Calculated properties

gas-phase formation of TaH₄Cl and AlH₂Cl from TaH₃Cl₂ and AlH₃ via ligand exchange; collision-limit rate theory on CCSD(T)//ωB97X-D3(BJ) (remark: not checked against measurements; no saddle was found, and the real rate may be far lower; the pair may be trapped as a complex); log10 k∞ at 100 °C (upper limit, k∞ in cm³ molecule⁻¹ s⁻¹) -15.8; log10 k∞ at 200 °C (upper limit, k∞ in cm³ molecule⁻¹ s⁻¹) -14.2; log10 k∞ at 300 °C (upper limit, k∞ in cm³ molecule⁻¹ s⁻¹) -13.1; log10 k∞ at 400 °C (upper limit, k∞ in cm³ molecule⁻¹ s⁻¹) -12.4
aqueous cleavage of the Ge-O bond of GeH2(GeH3)-OH (a cluster model of germanium) by HF with H3O⁺, 3 further explicit waters, etchant at 1 mol/L, its parts already together, associative path; ωB97M-V/SMD//B3LYP-D4 (remark: this method missed its lab check); ΔG(separated reactants → reactant complex) at 25 °C 7.6 kJ mol⁻¹; Gibbs free energy of the product complex relative to the separated reactants at 25 °C -4.3 kJ mol⁻¹
F⁻-induced Ge-Si bond rupture with NH₄⁺ present in the GeH(OH)₂-SiH₃ cluster model of SiGe in aqueous media, 3 further explicit waters, etchant at 1 mol/L, its parts already together, associative path; r²SCAN-D4/SMD//B3LYP-D4 (remark: this method missed its lab check; the change with temperature is unreliable; ωB97M-V's barriers for Ge and SiGe are far above those from measured etch rates); log10 k (Eyring, per bond, k in s⁻¹, 80 °C, 1 M preassociated etchant) -8.4
MgZnO₂ (magnesium zinc oxide) in Pmc2₁, orthorhombic, interstitial Na atom (Naᵢ), an ordered alloy; DD-RSH-CAM + a hydrogenic model with r²SCAN's band mass (remark: a lower state may be missing; the host's gap may be too wide; this method missed its lab check); charge-state transition level (1+/0) referenced to the VBM 5.65 eV; charge-state transition level (1+/0) under the CBM 0.08 eV
one argon atom on suspended monolayer 1H-WSe₂ with a single top-side selenium vacancy, in its well within the opening; r²SCAN+rVV10 (remark: new bonds form within the sheet; an electronic state is unsure); aperture widening (mean in-plane retreat of the nearest W atoms from the guest) 0.28 Å; maximum atomic displacement in the sheet 2.08 Å; net spin magnetisation 0.00 Bohr magnetons
fluorinated rutile GeO2(110), with 5.6 terminal F and 5.6 bridging F per nm², etch step *GeF + *O + HF(g) + HF(g) → *GeF-F + *O-H + HF(g) (HF splitting its H-F bond over GeF and O, with a second HF as the proton's relay), 1.07 nm² cell; rev-vdW-DF2//r²SCAN+rVV10 (remark: not checked against measurements; sensitive to the slab's thickness); combined adsorption energy E_ads of both molecules in the pre-reaction complex (negative if favourable) -0.64 eV
amorphous mixed oxide of indium, gallium and zinc in the atomic proportions 2:3:1, O atom (bonded to 1 Ga and 2 Zn; 3.01 Å from the defect) at interstitial H (charge +1; as a hydroxyl; nearest metals Ga at 2.6 Å, Zn at 2.6 Å, In at 2.7 Å, In at 2.7 Å and In at 2.7 Å); r2SCAN meta-GGA (remark: such values missed their lab check; a learned potential made the glass; the structure isn't a minimum in HSE06; includes a lasting rearrangement of the glass); C_Q(¹⁷O) 3.65 MHz; asymmetry parameter of the nuclear quadrupole interaction 0.66
the reaction SiClN(C(CH3)(NCH(CH3)2))(CH(CH3)2)* → iPr-amd* + SiCl* on Ni/Si-terminated NiSi(010) (axes b < a < c), iPr-amd: N,N'-diisopropylacetamidinate; rev-vdW-DF2 (remark: not checked against measurements); energy of reaction with all species adsorbed separately -0.77 eV
Ni₃Si (nickel silicide) in Pm3̄m, cubic, vanadium at the Ni position, rich limits set by the pure elements or spontaneous vacancies, ignoring other compounds; RPBE on r²SCAN geometries (remark: not checked against measurements); solution energy of V under Ni-rich conditions, relative to bulk V 0.51 eV; solution energy of V under Si-rich conditions, relative to bulk V -0.05 eV
(101)-oriented α-cristobalite SiO₂ with 4.9 × 10¹⁴ surface F atoms/cm², C atom (bonded to 3 H and Si; one of 2 alike) of intact adsorbed SiMe2(NMe2)2, coverage 0.61 per nm²; r²SCAN ΔSCF on r²SCAN+rVV10 geometries (remark: its lab check passed, but had no case like this); binding energy Eb of the carbon 1s level with respect to the vacuum level of the surface without adsorbates (calibrated to one measured line) 290.56 eV
gas-phase dissociation AsH(OiPr)2 → As(OiPr)2 + H; r²SCAN-D4//ωB97X-D3(BJ) (remark: not checked against measurements); ΔE_diss(0 K) 2.81 eV
clean cubic TaN(100) in a distorted geometry, Cl atom (bonded to Si, and to Ta of the surface; Cl-Si 2.28 Å, Cl-surface Ta 2.62 Å; one of 2 alike) of intact adsorbed Si2Cl6, coverage 0.65 per nm²; r²SCAN ΔSCF on r²SCAN+rVV10 geometries (remark: not checked against measurements; the thin slab distorts; the surface is metastable, as it has a lower form; partly dissociated, with a bond stretched by over 18%; the slab is probably too thin, so it may be 0.4 eV off); BE(Cl 2p3/2) + Φ(adsorbate-free surface) − BE(Cl 2p3/2, Cl bonded to Si in Si₂Cl₆ gas) -3.22 eV; Cl 2p3/2 BE shift, initial-state part (adsorbate-free surface WF added, reference: Cl bonded to Si in gas-phase Si₂Cl₆) -0.72 eV; Cl 2p3/2 BE shift due to final-state effects, referenced to Cl bound to Si in Si₂Cl₆ vapor (WF of the adsorbate-free surface added to the BE) -2.50 eV
amorphous mixed oxide of indium, gallium and zinc in the atomic proportions 1:4:1, Ga atom (bonded to 5 O; 3.61 Å from the defect) at interstitial H (charge +1; as a hydroxyl; nearest metals Ga at 2.4 Å, Zn at 2.5 Å, Ga at 3.1 Å, Ga at 3.2 Å and Ga at 3.3 Å); r2SCAN meta-GGA (remark: such values missed their lab check; a learned potential made the glass; includes a lasting rearrangement of the glass); gallium-71 quadrupolar coupling C_Q 7.5 MHz; asymmetry parameter of the nuclear quadrupole interaction 0.19
gaseous TaCl5(PH3), name: pentachloro(phosphine)tantalum; CCSD(T)//ωB97X-D3(BJ) (remark: not checked against measurements; DFT may falsely share the charge between the ion's pieces); IE_ad (cation made up of loosely associated fragments) 9.50 eV
Ruddlesden-Popper Sr5Ti4O13 with 4 Ca for Sr in 2 formula units, lowest arrangement found, stress-free, space group C2221; DD-PBE0 on r²SCAN+rVV10 geometries (remark: not checked against measurements); calculated band-gap energy 3.44 eV
2-atom Sn nanocluster on W(110) with O occupying threefold hollows in a (2×1) superstructure at 50% of a monolayer, lowest form found, unreacted with the surface; r²SCAN+rVV10 (remark: this method missed its lab check); energy gain per atom on clustering of isolated adatoms (positive if clustering is favorable) 0.01 eV; reaction energy for cluster(N) → cluster(N−1) + isolated adatom, all adsorbed 0.03 eV; Eb/n relative to isolated gas-phase atoms (positive = bound) 3.60 eV
In4AsP3 in P-43m, interstitial K, an ordered alloy, with the pure elements as reservoirs; rev-vdW-DF2 with HSE06 band edges (remark: a lower state may be missing; not checked against measurements); midgap formation energy 1.11 eV; favored charge state for the Fermi level at the gap center 1 e
Cu in place of Si at the CSL interface of tetragonal MoSi₂(110) with body-centered cubic Ta(110), one solute atom per 1.06 nm², matched at 3:7 surface cells, rotated by 24.7°, Ta strained by 1.4% and -3.1%; DFT (PBEsol) (remark: not checked against measurements; an idealized interface, with no sites tried inside the Ta); lowest segregation energy, referenced to a substitutional site in bulk MoSi₂ (negative values favour segregation) -0.22 eV
the reaction ScCp3* → Sc(cyclo[CCHCHCHCH])Cp2* + H* on Al/Sc-terminated Al3Sc(111) precovered with 6.9 CH3 per nm², 2.03 nm² cell; optB88-vdW//rev-vdW-DF2 (remark: the same calculation in rev-vdW-DF2 missed its lab check on clean surfaces' barriers; the surface itself rearranges; the layer rearranges into a higher form than its reference, and a lower one may exist); activation energy from the adsorbed reactant 1.27 eV; apparent activation energy relative to the gas-phase reactant 0.43 eV
gaseous RhCp(CO)(thf), name: carbonyl(cyclopentadienyl)(tetrahydrofuran)rhodium; PBE0-D3(BJ)//ωB97X-D3(BJ) (remark: not checked against measurements); VIE 6.24 eV; adiabatic ionisation energy 5.92 eV; adiabatic electron affinity (anion is a weakly bound complex of fragments) 0.91 eV
amorphous InZnO_x (In/Zn = 1/2), Zn atom (bonded to 5 O; 3.69 Å from the defect) at an O vacancy with one H 2.6 Å away (charge -1; as H on metal; the missing O was bonded to 2 In and 1 Zn; the metals nearest to the vacant site are Zn at 1.7 Å, In at 1.7 Å, In at 1.9 Å, In at 3.2 Å and Zn at 3.7 Å); HSE06 on r²SCAN geometries (remark: such values missed their lab check; a learned potential made the glass; metals trap two of the electrons, and in HSE06 such forms are almost never as stable as charge +1; the sign means little, as η is near 1); C_Q(⁶⁷Zn) 24.9 MHz
wurtzite-type Al₀.₆₇Sc₀.₃₃N(0001) capacitor with Ti-terminated TiN(111) electrodes at zero bias, 8 cation planes thick, ordered alloy with zigzag chains of the rarer cation, rock-salt TiN strained to fit the film, abrupt single-domain model, with 1 N removed and 1 O added for each outermost cation at its top interface, polarized away from the top interface; LDA on r²SCAN+rVV10 geometries (remark: the same calculation in HSE06 missed its lab check; the electrode is strained by up to 5.6%); electron Schottky barrier height with polarization pointing away from the interface 0.80 eV; electron Schottky barrier height with polarization pointing toward the interface 1.43 eV; Φp (P pointing away from the interface) 2.07 eV; hole injection barrier at the electrode to which the polarization points 1.43 eV
amorphous In-Ga oxide (In:Ga = 2:1), O atom (bonded to 3 In and 1 Ga; 3.57 Å from the defect) at two interstitial H from a split H2 (charge 0; as one H on metal and a hydroxyl; the metals nearest to either H are In at 1.7 Å, Ga at 2.5 Å, In at 2.7 Å, In at 2.8 Å and In at 3.0 Å); r2SCAN meta-GGA (remark: such values missed their lab check; a learned potential made the glass); C_Q(¹⁷O) -3.46 MHz; asymmetry parameter of the nuclear quadrupole interaction 0.72
amorphous GaZnO_x (Ga/Zn = 2/1), Ga atom (neighbours O at 1.80, 1.84, 1.85 and 1.89 Å; nearest metal Ga at 2.95 Å; 4.45 Å from the defect) at an O vacancy (charge +1; the missing O was bonded to 2 Ga and 1 Zn; nearest metals Ga at 1.6 Å, Zn at 1.8 Å, Ga at 3.1 Å, Zn at 3.3 Å and Ga at 3.5 Å); HSE06 on r²SCAN geometries (remark: not checked against measurements; a learned potential made the glass; this method's Ga and In couplings were 30 to 70% too small in two measured radicals; the isotropic part lacks core polarization; this form is never the stable one in HSE06); isotropic hyperfine parameter for ⁶⁹Ga 77.0 MHz; ⁶⁹Ga principal hyperfine coupling (smallest in magnitude) 73.6 MHz; intermediate-magnitude principal value of the ⁶⁹Ga hyperfine tensor 73.8 MHz; ⁶⁹Ga HFC tensor principal value of greatest magnitude 83.6 MHz
polar Pca2_1 HfO₂(001) slab between the (110) faces of two niobium electrodes shorted together, 8 cation planes thick, bcc Nb strained to fit the film, abrupt single-domain model, polarization counted from cubic fluorite; PBEsol with a finer k-mesh on r²SCAN+rVV10 geometries (remark: the same calculation in HSE06 missed its lab check); electron Schottky barrier height with polarization pointing toward the interface 1.66 eV
4H-SiC in P6₃mc, hexagonal, Ga-O pair (Ga_Si–Oᵢ), 4H polytype, charge 0, spin 1/2, on the quasi-cubic site of Si, about Cs symmetry; r²SCAN on HSE06 geometries; combined contribution of all carbon atoms to the net spin magnetisation 0.84 electrons; combined contribution of all gallium atoms to the net spin magnetisation 0.01 electrons; combined contribution of all oxygen atoms to the net spin magnetisation 0.10 electrons; combined contribution of all silicon atoms to the net spin magnetisation 0.06 electrons
amorphous mixed oxide of indium, gallium and zinc in the atomic proportions 4:1:1, O atom (neighbours Zn at 1.95 Å (which has 4 O), Zn at 1.99 Å (4 O), In at 2.07 Å (5 O), In at 2.20 Å (6 O)), defect-free, quenched sample 6; r²SCAN ΔSCF (remark: not checked against measurements; a learned potential made the glass); ΔBE(O 1s) relative to the O mean in the defect-free film 0.27 eV
am-Ta₂O₅ with a surface OH concentration of 4.7 per nm², N atom (in C8H20N2OTa; bonded to C and Ta) of the adsorbed product of the step O-Ta(NtBu)(NEt2)2* + H2O → O-Ta(NtBu)(NEt2)(OH)* + HNEt2 (earlier: Ta(NtBu)(NEt2)3 binds at O-H and loses NEt2 as HNEt2), coverage 0.79 per nm²; r²SCAN+rVV10 (remark: one small patch, and a learned potential made the glass; the surface is metastable, as it has a lower form; the product may have lower forms); N-C bond distance 1.44 Å; N-Ta bond distance 1.78 Å; perpendicular height above the outermost heavy atom of the adsorbate-free substrate 0.3 Å
HfZrO4 in Pc, C on O's site next to C on O's site, polar orthorhombic phase, Hf and Zr in alternate (001) planes, charge -1, spin 1/2, on the O site with 2 Hf and 2 Zr at a mean 2.19 Å and the O site with 2 Hf and 2 Zr at a mean 2.19 Å, about C1 symmetry; r²SCAN on HSE06 geometries (remark: this charge is never the stable one); combined contribution of all carbon atoms to the net spin magnetisation 0.60 electrons; combined contribution of all hafnium atoms to the net spin magnetisation 0.25 electrons; combined contribution of all oxygen atoms to the net spin magnetisation 0.14 electrons; combined contribution of all zirconium atoms to the net spin magnetisation 0.02 electrons
bare (111)-oriented Ir, band of the Ir-H stretch of IrH bonded to 9 Ir (2 modes per cell) at the reacting site after the step H2 → H* + H* (H2 dissociates at a bond to H), 1.0 nm² cell; rev-vdW-DF2 (remark: not checked against measurements; the product may have lower forms); IIR per cell (E ⊥ surface) 0.1 km/mol
amorphous InGaO_x (In/Ga = 1/2), In atom (bonded to 5 O; to 6 O without the defect; 2.49 Å from the defect) at an O vacancy (charge +2; the missing O was bonded to 2 In and 1 Ga; nearest metals Ga at 2.0 Å, In at 2.1 Å, In at 2.5 Å, In at 3.0 Å and In at 3.2 Å); LAK on r²SCAN geometries (remark: such values missed their lab check, which had only other elements; a learned potential made the glass); ¹¹⁵In quadrupolar coupling constant C_Q 342 MHz
TiSi (titanium silicide) in Pnma, orthorhombic, solute Ni atoms, rich limits set by the pure elements or spontaneous vacancies, ignoring other compounds; PBEsol on r²SCAN geometries (remark: the same calculation in r2SCAN missed its lab check); activation energy for Ti-vacancy-mediated diffusion at equilibrium under Ti-rich conditions, referenced to the most stable site 9.33 eV; equilibrium Ea for Ti-vacancy-assisted diffusion from the ground-state site, Si-rich 4.60 eV